With DFT (LDA), we obtain for the (010) surface of Pd4CuIn (C2/m) (7.6 Å film) an E$_{vac}$ − E$_F$ of 5.0 eV.